Relaxed structures from a DFT study of these cases:
- an As vacancy with added F near the interface of Al2O3 on Ga-terminated GaAs(001)
- an As vacancy near the interface of Al2O3 on Ga-terminated GaAs(001)

They can include metastable forms and reference structures, such as a clean host or a free molecule. Learned potentials proposed many of the starting structures, and made any amorphous part.

A periodic cell (Al56As47FGa56H2O95, charge +2), relaxed in HSE06:
257
Lattice="11.3358 0 0 0 11.3358 0 -0.0466 0.1965 31.2178" pbc="T T T"
Ga 8.155 2.742 0.25
O 1.747 4.108 0.239
Ga 8.653 8.698 0.151
Ga 2.564 8.825 0.23
Ga 5.785 5.495 0.319
Ga 0.117 11.255 0.306
Ga 5.256 0.473 0.479
Ga 2.854 2.907 0.969
As 9.796 4.297 1.379
As 1.24 7.157 1.468
As 7.045 7.271 1.473
As 4.085 10.063 1.702
As 9.874 10.062 1.736
As 1.316 1.344 1.905
As 6.947 1.468 1.871
As 4.355 4.447 1.956
Ga 8.437 5.747 2.895
Ga 11.199 2.975 2.973
Ga 2.669 5.847 3.017
Ga 11.272 8.538 3.037
Ga 5.587 8.607 2.982
Ga 8.426 0.049 3.183
Ga 5.683 2.971 3.323
Ga 2.761 11.355 3.282
As 1.301 4.358 4.438
As 9.819 7.131 4.432
As 4.135 7.235 4.449
As 9.822 1.574 4.494
As 6.966 9.965 4.517
As 4.175 1.517 4.602
As 7.114 4.447 4.557
As 1.294 9.933 4.57
Ga 11.23 0.11 5.885
Ga 2.703 2.955 5.912
Ga 5.56 5.81 5.865
Ga 11.237 5.756 5.879
Ga 8.41 8.543 5.878
Ga 5.589 0.079 5.959
Ga 8.45 2.967 5.951
Ga 2.753 8.584 5.952
As 1.3 1.514 7.34
As 7.01 1.532 7.336
As 4.154 4.377 7.299
As 1.312 7.167 7.338
As 6.969 7.186 7.339
As 9.816 10.006 7.29
As 9.851 4.368 7.371
As 4.142 10.021 7.373
Ga 8.434 0.101 8.706
Ga 5.553 2.939 8.708
Ga 2.743 5.768 8.726
Ga 8.393 5.774 8.74
Ga 11.229 8.611 8.724
Ga 2.708 0.099 8.763
Ga 11.233 2.925 8.762
Ga 5.565 8.606 8.751
As 1.33 4.351 10.139
As 7.015 10.039 10.128
As 4.148 1.522 10.153
As 9.814 1.49 10.191
As 6.976 4.341 10.155
As 4.123 7.21 10.174
As 9.803 7.208 10.165
As 1.266 10.027 10.212
Ga 5.608 0.105 11.511
Ga 2.706 2.921 11.539
Ga 5.551 5.772 11.525
Ga 11.254 5.782 11.515
Ga 8.373 2.903 11.563
Ga 2.676 8.593 11.606
Ga 8.405 8.657 11.559
Ga 11.204 0.111 11.666
As 9.874 4.31 12.9
As 4.088 4.385 12.913
As 1.345 1.535 13.042
As 6.896 1.543 13.034
As 6.996 7.215 12.954
As 4.175 10.076 12.953
As 1.254 7.151 13.052
As 9.743 10.015 13.134
Ga 8.463 5.736 14.218
Ga 5.201 8.283 14.179
Ga 2.844 0.167 14.426
Ga 5.426 3.014 14.363
Ga 11.264 2.992 14.421
Ga 2.712 5.702 14.418
Ga 8.389 0.261 14.455
Ga 11.294 8.673 14.497
As 6.974 4.452 15.564
As 9.877 6.992 15.797
As 1.581 9.978 15.803
As 9.883 1.542 15.868
As 4.061 1.708 15.945
As 3.952 7.192 15.897
As 1.364 4.289 15.955
F 7.032 11.01 15.98
Ga 8.272 3.004 16.929
Ga 0.217 0.172 17.022
Ga 5.576 5.806 17.012
Ga 5.831 0.645 17.157
Ga 0.255 5.958 17.351
Ga 8.409 7.351 17.6
Ga 2.355 2.725 17.657
Ga 2.644 8.649 17.742
O 7.048 1.872 17.884
O 6.659 7.132 17.946
O 0.943 7.675 17.919
H 4.98 4.749 17.998
O 1.288 1.221 18.21
O 8.739 3.82 18.477
O 11.205 10.35 18.456
O 4.34 8.383 18.599
O 4.947 11.235 18.586
O 11.305 5.082 18.938
Al 11.159 8.654 18.887
O 2.843 3.896 19.012
O 9.536 7.811 18.991
O 2.399 9.999 19.209
Al 7.564 2.453 19.534
Al 5.807 7.607 19.577
Al 1.146 11.274 19.593
Al 10.069 3.902 19.714
Al 4.126 9.73 19.78
Al 5.257 0.791 20.05
O 6.41 3.785 20.087
Al 4.397 4.05 20.105
Al 1.407 4.759 20.175
O 4.92 6.025 20.202
O 6.963 0.78 20.297
O 9.18 2.313 20.266
O 1.908 6.608 20.322
O 0.377 3.176 20.374
O 7.351 6.89 20.392
O 6.123 9.316 20.364
O 4.377 2.223 20.64
O 0.043 8.614 20.647
Al 8.887 7.648 20.7
Al 7.254 5.181 20.841
O 10.921 11.285 20.772
O 9.07 4.929 20.892
O 1.885 0.877 21.008
Al 3.495 6.672 21.075
O 3.959 8.409 21.123
O 8.769 9.358 21.093
O 4.321 11.026 21.099
Al 7.358 10.502 21.188
Al 9.761 1.137 21.344
O 3.096 4.649 21.3
Al 0.606 7.075 21.461
Al 10.423 9.816 21.619
Al 0.927 2.198 21.692
O 0.315 5.301 21.663
Al 3.438 1.165 21.788
O 9.907 7.136 22.109
O 8.59 0.237 22.205
Al 5.069 9.23 22.293
Al 10.015 5.25 22.439
O 6.775 5.196 22.542
O 10.78 1.849 22.615
O 2.187 2.734 22.833
O 6.491 10.317 22.807
O 3.575 6.573 22.927
O 6.09 7.851 23.047
Al 2.998 4.456 23.064
O 1.074 7.67 23.059
O 6.687 2.101 23.267
O 9.037 3.843 23.323
O 10.779 9.692 23.338
O 4.022 0.821 23.42
Al 5.407 6.169 23.362
Al 7.244 3.781 23.534
O 4.649 4.385 23.633
O 3.743 9.391 23.58
Al 7.684 0.327 23.752
Al 2.661 7.917 23.844
Al 10.677 7.605 23.87
Al 9.857 2.443 24.012
O 10.663 5.808 24.053
Al 7.184 8.817 24.129
O 1.518 0.669 24.277
Al 5.354 1.586 24.28
Al 3.103 10.888 24.442
O 8.278 10.164 24.545
Al 0.41 10.649 24.495
Al 1.554 2.559 24.63
O 2.039 4.429 24.574
O 8.796 7.792 24.705
O 8.778 1.372 24.832
O 11.173 3.068 24.964
O 1.801 9.661 25.008
O 5.316 6.281 25.104
O 6.449 0.469 25.2
O 6.832 4.209 25.17
Al 5.028 4.443 25.434
Al 10.883 4.782 25.425
O 4.684 2.631 25.5
O 2.336 7.169 25.501
Al 9.506 9.378 25.521
O 11.043 8.179 25.585
O 6.136 8.942 25.633
O 10.632 10.772 25.838
O 4.015 11.392 25.91
Al 2.252 5.444 26.042
O 9.402 5.126 26.339
Al 1.352 8.459 26.254
Al 7.806 1.137 26.419
O 2.036 2.284 26.381
Al 5.867 7.326 26.37
Al 5.666 10.514 26.379
Al 8.967 7.089 26.524
Al 3.714 1.718 26.598
O 3.764 4.847 26.648
Al 7.619 4.561 26.733
O 0.636 5.212 26.752
O 7.35 6.497 26.84
O 7.931 2.768 27.029
O 8.886 8.903 27.102
O 4.615 7.233 27.594
Al 10.547 11.085 27.569
O 6.694 11.483 27.604
O 9.083 0.68 27.8
Al 0.865 2.297 27.782
O 6.041 4.519 27.783
O 2.094 9.021 27.765
O 4.828 9.836 27.843
O 0.704 0.554 28.033
O 10.674 3.156 27.993
O 9.957 6.911 28.003
Al 10.398 5.165 28.104
O 4.352 1.663 28.212
Al 4.496 5.535 28.26
Al 9.015 2.642 28.422
Al 3.748 8.535 28.401
O 11.015 9.694 28.515
O 8.607 4.505 28.723
Al 9.665 8.544 28.771
Al 4.823 11.304 28.776
Al 1.428 10.354 28.925
O 1.868 2.841 29.119
O 2.997 5.407 29.076
Al 7.691 11.451 29.214
Al 6.933 4.847 29.278
O 3.025 11.289 29.295
Al 3.137 1.716 29.527
O 0.082 5.332 29.59
O 5.658 6.007 29.726
O 8.423 9.841 29.71
Al 1.707 4.583 29.782
O 8.286 1.844 29.873
O 3.519 8.489 30.076
O 6.007 11.447 30.079
H 10.754 0.96 30.391
O 9.775 7.724 30.471
O 1.171 10.151 30.707
O 6.905 4.23 30.917
O 3.932 1.971 31.052
Ga 10.847 6.259 31.134

A periodic cell (Al56As47FGa56H2O95, charge +1, net moment 1 μB), relaxed in HSE06:
257
Lattice="11.3358 0 0 0 11.3358 0 -0.0466 0.1965 31.2178" pbc="T T T"
O 1.737 4.09 0.242
Ga 8.658 8.693 0.151
Ga 2.567 8.819 0.227
Ga 8.158 2.739 0.252
Ga 5.791 5.493 0.319
Ga 0.122 11.249 0.309
Ga 5.258 0.467 0.478
Ga 2.856 2.899 0.97
As 9.802 4.291 1.381
As 1.245 7.151 1.468
As 7.052 7.265 1.478
As 4.09 10.055 1.702
As 9.88 10.055 1.737
As 1.322 1.335 1.911
As 6.951 1.461 1.871
As 4.358 4.441 1.953
Ga 8.444 5.74 2.902
Ga 11.204 2.968 2.978
Ga 2.675 5.841 3.022
Ga 11.279 8.53 3.042
Ga 5.593 8.601 2.989
Ga 8.431 0.043 3.187
Ga 5.686 2.965 3.324
Ga 2.768 11.346 3.288
As 1.307 4.351 4.442
As 9.828 7.124 4.438
As 9.827 1.566 4.498
As 4.141 7.227 4.453
As 6.972 9.959 4.521
As 4.182 1.51 4.605
As 7.119 4.438 4.56
As 1.3 9.923 4.575
Ga 11.236 0.101 5.894
Ga 2.71 2.947 5.92
Ga 11.245 5.749 5.89
Ga 5.567 5.802 5.874
Ga 8.418 8.538 5.887
Ga 5.596 0.073 5.969
Ga 8.455 2.959 5.96
Ga 2.759 8.575 5.963
As 1.307 1.506 7.343
As 7.017 1.524 7.344
As 4.162 4.368 7.305
As 1.319 7.158 7.347
As 6.98 7.178 7.342
As 9.823 10 7.3
As 9.857 4.359 7.378
As 4.149 10.013 7.378
Ga 8.442 0.096 8.723
Ga 5.561 2.932 8.724
Ga 2.752 5.759 8.741
Ga 11.236 8.603 8.741
Ga 2.714 0.09 8.775
Ga 11.241 2.914 8.774
Ga 8.402 5.768 8.754
Ga 5.575 8.598 8.761
As 1.337 4.34 10.145
As 7.021 10.029 10.136
As 4.155 1.512 10.161
As 9.823 1.485 10.202
As 6.983 4.337 10.163
As 4.139 7.201 10.179
As 9.811 7.2 10.177
As 1.275 10.02 10.22
Ga 5.617 0.096 11.527
Ga 5.562 5.765 11.548
Ga 11.269 5.774 11.535
Ga 2.713 2.912 11.554
Ga 8.386 2.908 11.581
Ga 2.691 8.584 11.616
Ga 8.409 8.649 11.58
Ga 11.205 0.096 11.685
As 9.877 4.319 12.919
As 4.092 4.375 12.925
As 1.348 1.525 13.048
As 6.911 1.538 13.032
As 1.279 7.147 13.048
As 7.008 7.201 12.974
As 4.186 10.064 12.965
As 9.761 9.991 13.143
Ga 5.207 8.264 14.204
Ga 8.511 5.77 14.279
Ga 2.84 0.149 14.44
Ga 5.445 3.011 14.374
Ga 11.269 2.99 14.43
Ga 2.713 5.694 14.44
Ga 8.391 0.236 14.457
Ga 11.264 8.584 14.531
As 6.989 4.451 15.566
As 1.571 9.947 15.791
As 9.887 1.525 15.859
As 4.055 1.708 15.94
As 9.83 7.065 15.868
As 3.973 7.161 15.921
F 7.006 11.038 15.917
As 1.326 4.311 15.971
Ga 8.264 2.976 16.918
Ga 0.224 0.156 17.015
Ga 5.646 5.814 17.058
Ga 5.819 0.632 17.152
Ga 0.163 5.992 17.366
Ga 8.241 8.068 17.518
Ga 2.337 2.735 17.643
Ga 2.635 8.638 17.745
O 7.037 1.848 17.886
O 0.943 7.68 17.934
H 4.994 4.735 18.003
O 6.665 7.115 17.984
O 1.286 1.221 18.203
O 8.744 3.728 18.491
O 11.209 10.361 18.465
O 4.317 8.367 18.625
O 4.951 11.214 18.584
O 11.295 5.062 18.942
Al 11.145 8.658 18.891
O 2.834 3.888 19.01
O 9.553 7.826 18.975
O 2.396 10.009 19.209
Al 7.58 2.45 19.528
Al 5.824 7.582 19.559
Al 1.142 11.273 19.589
Al 10.065 3.887 19.722
Al 4.102 9.712 19.795
Al 5.267 0.775 20.04
O 6.416 3.78 20.088
Al 4.401 4.047 20.089
Al 1.403 4.747 20.165
O 4.918 6.021 20.214
O 6.97 0.755 20.303
O 9.165 2.318 20.33
O 1.9 6.59 20.317
O 0.37 3.162 20.381
O 7.34 6.897 20.441
O 6.089 9.293 20.413
O 4.386 2.212 20.627
Al 8.899 7.635 20.645
O 0.076 8.629 20.653
Al 7.254 5.184 20.837
O 10.921 11.281 20.788
O 9.07 4.929 20.892
O 1.886 0.875 21.012
Al 3.486 6.669 21.066
O 8.768 9.345 21.098
O 4.323 11.021 21.101
O 3.898 8.414 21.154
Al 7.36 10.484 21.195
O 3.098 4.634 21.293
Al 9.759 1.123 21.368
Al 0.601 7.071 21.453
Al 10.423 9.799 21.615
Al 0.924 2.19 21.698
O 0.325 5.289 21.673
Al 3.447 1.157 21.773
O 9.929 7.137 22.086
O 8.589 0.219 22.224
Al 5.069 9.217 22.273
Al 10.018 5.254 22.429
O 6.771 5.182 22.544
O 10.786 1.832 22.638
O 2.176 2.739 22.841
O 6.495 10.3 22.826
O 3.569 6.551 22.927
Al 2.99 4.461 23.055
O 1.078 7.665 23.058
O 6.075 7.841 23.055
O 6.691 2.094 23.269
O 9.041 3.842 23.33
O 10.769 9.68 23.346
O 4.017 0.825 23.418
Al 5.405 6.158 23.352
Al 7.249 3.775 23.529
O 4.64 4.37 23.633
O 3.75 9.389 23.589
Al 7.68 0.327 23.759
Al 2.67 7.91 23.826
Al 10.681 7.611 23.855
Al 9.858 2.443 24.019
O 10.654 5.814 24.052
Al 7.171 8.83 24.114
O 1.517 0.668 24.281
Al 5.349 1.591 24.274
Al 3.101 10.884 24.436
Al 0.406 10.651 24.49
Al 1.551 2.56 24.625
O 2.035 4.433 24.575
O 8.266 10.171 24.569
O 8.794 7.797 24.7
O 8.774 1.376 24.842
O 11.172 3.069 24.975
O 1.796 9.666 25.008
O 5.313 6.269 25.1
O 6.44 0.475 25.206
O 6.828 4.197 25.169
Al 5.02 4.437 25.425
Al 10.886 4.787 25.419
O 4.681 2.627 25.503
O 2.344 7.171 25.496
Al 9.505 9.374 25.513
O 11.042 8.171 25.586
O 6.131 8.939 25.632
O 10.631 10.769 25.837
O 4.009 11.386 25.912
Al 2.255 5.447 26.034
Al 1.353 8.457 26.242
O 9.404 5.12 26.341
Al 7.801 1.138 26.42
O 2.035 2.282 26.381
Al 5.866 7.32 26.358
Al 5.661 10.51 26.371
Al 8.971 7.088 26.514
Al 3.711 1.711 26.595
Al 7.617 4.559 26.725
O 3.764 4.846 26.653
O 0.637 5.217 26.753
O 7.352 6.494 26.831
O 7.93 2.767 27.039
O 8.891 8.901 27.102
O 4.619 7.229 27.593
Al 10.544 11.078 27.566
O 6.687 11.482 27.608
O 9.079 0.672 27.804
Al 0.866 2.291 27.778
O 6.05 4.518 27.791
O 2.094 9.016 27.76
O 4.83 9.833 27.841
O 0.701 0.549 28.033
O 10.677 3.151 27.996
O 9.955 6.906 28.001
Al 10.404 5.163 28.099
O 4.354 1.664 28.209
Al 4.506 5.531 28.261
Al 9.017 2.643 28.427
Al 3.75 8.533 28.394
O 11.016 9.691 28.52
O 8.62 4.502 28.736
Al 9.667 8.538 28.766
Al 4.835 11.306 28.766
Al 1.43 10.35 28.92
O 1.867 2.833 29.118
O 3.024 5.383 29.104
Al 7.696 11.448 29.212
Al 6.946 4.85 29.281
O 3.03 11.285 29.288
Al 3.14 1.71 29.523
O 0.094 5.333 29.586
O 5.676 6.016 29.729
O 8.423 9.836 29.711
Al 1.713 4.572 29.785
O 8.291 1.841 29.877
O 3.515 8.48 30.07
O 6.011 11.445 30.079
H 10.757 0.957 30.397
O 9.779 7.718 30.47
O 1.178 10.149 30.705
O 6.907 4.224 30.918
O 3.932 1.964 31.051
Ga 10.852 6.253 31.131

A periodic cell (Al56As47FGa56H2O95, charge +1, net moment 1 μB), relaxed in HSE06:
257
Lattice="11.3358 0 0 0 11.3358 0 -0.0466 0.1965 31.2178" pbc="T T T"
O 1.739 4.09 0.244
Ga 8.661 8.693 0.153
Ga 2.569 8.819 0.229
Ga 8.159 2.739 0.253
Ga 5.793 5.493 0.319
Ga 0.125 11.249 0.311
Ga 5.26 0.467 0.482
Ga 2.857 2.899 0.973
As 9.804 4.29 1.382
As 1.248 7.151 1.47
As 7.055 7.264 1.48
As 4.093 10.054 1.704
As 9.883 10.054 1.739
As 1.325 1.334 1.914
As 6.953 1.462 1.872
As 4.361 4.441 1.954
Ga 8.447 5.739 2.904
Ga 11.207 2.967 2.98
Ga 2.678 5.84 3.023
Ga 11.282 8.529 3.044
Ga 5.596 8.6 2.99
Ga 8.435 0.043 3.187
Ga 5.689 2.964 3.326
Ga 2.771 11.344 3.29
As 1.311 4.349 4.442
As 9.831 7.122 4.439
As 9.831 1.564 4.5
As 4.145 7.225 4.454
As 6.978 9.957 4.521
As 4.186 1.508 4.607
As 7.123 4.437 4.562
As 1.304 9.921 4.577
Ga 11.24 0.099 5.895
Ga 2.715 2.945 5.921
Ga 11.249 5.746 5.891
Ga 5.571 5.801 5.876
Ga 8.422 8.537 5.889
Ga 5.602 0.07 5.97
Ga 8.46 2.956 5.962
Ga 2.764 8.572 5.964
As 1.312 1.503 7.344
As 7.022 1.521 7.347
As 4.166 4.366 7.306
As 1.325 7.154 7.347
As 6.983 7.176 7.344
As 9.828 9.997 7.301
As 9.863 4.355 7.378
As 4.159 10.007 7.378
Ga 8.446 0.091 8.726
Ga 5.566 2.93 8.725
Ga 2.756 5.755 8.744
Ga 11.243 8.598 8.739
Ga 2.724 0.086 8.771
Ga 11.247 2.912 8.775
Ga 8.407 5.764 8.753
Ga 5.579 8.593 8.767
As 1.343 4.336 10.15
As 7.028 10.022 10.14
As 4.16 1.51 10.159
As 9.831 1.482 10.202
As 6.988 4.334 10.165
As 4.141 7.193 10.186
As 9.819 7.192 10.174
As 1.289 10.013 10.213
Ga 5.624 0.099 11.526
Ga 11.272 5.769 11.538
Ga 2.721 2.908 11.558
Ga 8.392 2.899 11.583
Ga 5.566 5.756 11.554
Ga 2.693 8.577 11.621
Ga 8.427 8.644 11.579
Ga 11.223 0.093 11.674
As 9.881 4.312 12.923
As 4.103 4.361 12.939
As 6.926 1.523 13.033
As 7.016 7.198 12.972
As 4.19 10.062 12.959
As 1.356 1.52 13.051
As 1.276 7.142 13.059
As 9.779 10 13.124
Ga 5.215 8.268 14.196
Ga 8.494 5.746 14.276
Ga 2.846 0.138 14.442
Ga 5.457 2.977 14.379
Ga 11.267 2.973 14.435
Ga 2.725 5.691 14.441
Ga 8.349 0.152 14.484
Ga 11.26 8.602 14.526
As 6.987 4.427 15.577
As 9.873 1.497 15.84
As 1.566 9.949 15.799
As 9.813 7.056 15.862
As 3.978 7.17 15.916
As 4.093 1.654 15.955
As 1.34 4.303 15.969
Ga 8.264 2.94 16.922
Ga 0.212 0.163 17.016
Ga 5.644 5.813 17.044
Ga 5.884 0.517 17.189
F 7.81 9.674 17.339
Ga 0.17 5.986 17.36
Ga 8.276 7.935 17.515
Ga 2.35 2.721 17.65
Ga 2.63 8.644 17.752
O 7.041 1.821 17.901
O 0.93 7.682 17.932
H 4.996 4.759 18.012
O 6.664 7.138 17.963
O 1.286 1.222 18.205
O 8.739 3.721 18.487
O 11.21 10.369 18.468
O 4.314 8.374 18.629
O 4.91 11.223 18.626
O 11.287 5.069 18.941
Al 11.136 8.67 18.884
O 2.838 3.886 19.012
O 9.522 7.867 18.962
O 2.386 10.005 19.218
Al 7.575 2.444 19.537
Al 5.816 7.597 19.553
Al 1.139 11.277 19.59
Al 10.057 3.888 19.718
Al 4.099 9.729 19.798
Al 5.252 0.786 20.073
O 6.408 3.781 20.086
Al 4.396 4.048 20.098
Al 1.397 4.753 20.164
O 4.917 6.032 20.215
O 6.956 0.764 20.322
O 9.162 2.32 20.335
O 1.896 6.595 20.316
O 0.367 3.168 20.376
O 7.339 6.901 20.418
O 6.079 9.298 20.424
O 0.046 8.618 20.647
O 4.375 2.223 20.657
Al 8.891 7.646 20.65
Al 7.246 5.19 20.831
O 10.917 11.279 20.792
O 9.062 4.932 20.886
O 1.879 0.879 21.013
Al 3.483 6.679 21.065
O 8.757 9.347 21.111
O 4.312 11.025 21.133
O 3.886 8.423 21.156
Al 7.352 10.49 21.197
O 3.093 4.642 21.294
Al 9.758 1.123 21.37
Al 0.596 7.072 21.452
Al 10.413 9.801 21.619
Al 0.919 2.197 21.694
O 0.316 5.292 21.669
Al 3.429 1.168 21.799
O 9.915 7.136 22.088
O 8.589 0.222 22.228
Al 5.059 9.232 22.271
Al 10.01 5.256 22.427
O 6.768 5.19 22.54
O 10.784 1.838 22.637
O 2.18 2.735 22.837
O 6.492 10.307 22.832
O 3.566 6.554 22.928
Al 2.992 4.465 23.055
O 1.072 7.668 23.055
O 6.07 7.85 23.052
O 6.688 2.099 23.272
O 9.037 3.845 23.327
O 10.766 9.681 23.348
O 4.012 0.832 23.437
Al 5.403 6.167 23.352
Al 7.244 3.781 23.527
O 4.642 4.373 23.634
O 3.746 9.392 23.596
Al 7.678 0.329 23.76
Al 2.666 7.914 23.825
Al 10.674 7.611 23.857
Al 9.855 2.447 24.018
O 10.652 5.815 24.049
Al 7.165 8.838 24.113
O 1.512 0.67 24.283
Al 5.35 1.597 24.281
Al 3.099 10.886 24.447
Al 0.403 10.651 24.492
Al 1.55 2.559 24.625
O 2.036 4.431 24.573
O 8.264 10.174 24.572
O 8.793 7.799 24.7
O 8.773 1.379 24.843
O 11.171 3.072 24.973
O 1.791 9.668 25.013
O 5.314 6.274 25.099
O 6.439 0.479 25.21
O 6.829 4.203 25.168
Al 5.022 4.442 25.427
Al 10.885 4.789 25.417
O 4.685 2.633 25.511
O 2.34 7.172 25.493
Al 9.502 9.376 25.515
O 11.039 8.17 25.587
O 6.13 8.942 25.633
O 10.628 10.769 25.839
O 4.008 11.388 25.923
Al 2.254 5.449 26.032
Al 1.351 8.457 26.244
O 9.404 5.121 26.341
Al 7.801 1.139 26.422
O 2.035 2.285 26.382
Al 5.866 7.323 26.36
Al 5.661 10.513 26.376
Al 8.971 7.09 26.515
Al 3.712 1.716 26.6
Al 7.618 4.561 26.726
O 3.763 4.851 26.652
O 0.637 5.218 26.75
O 7.352 6.495 26.832
O 7.93 2.769 27.039
O 8.889 8.902 27.104
O 4.619 7.23 27.594
Al 10.544 11.078 27.568
O 6.688 11.484 27.612
O 9.079 0.674 27.805
Al 0.866 2.291 27.779
O 6.049 4.52 27.79
O 2.094 9.015 27.762
O 4.833 9.833 27.846
O 0.702 0.549 28.033
O 10.677 3.153 27.996
O 9.956 6.907 28.002
Al 10.404 5.164 28.099
O 4.354 1.666 28.215
Al 4.506 5.533 28.262
Al 9.018 2.644 28.428
Al 3.75 8.534 28.397
O 11.016 9.692 28.52
O 8.62 4.504 28.736
Al 9.668 8.539 28.768
Al 4.835 11.307 28.77
Al 1.43 10.35 28.921
O 1.867 2.832 29.12
O 3.025 5.381 29.105
Al 7.696 11.449 29.215
Al 6.946 4.851 29.281
O 3.029 11.284 29.289
Al 3.139 1.709 29.527
O 0.095 5.333 29.586
O 5.678 6.017 29.728
O 8.425 9.838 29.714
Al 1.714 4.572 29.787
O 8.292 1.842 29.878
O 3.517 8.478 30.072
O 6.011 11.446 30.082
H 10.761 0.958 30.399
O 9.781 7.718 30.471
O 1.179 10.148 30.706
O 6.908 4.225 30.918
O 3.932 1.962 31.054
Ga 10.854 6.253 31.133
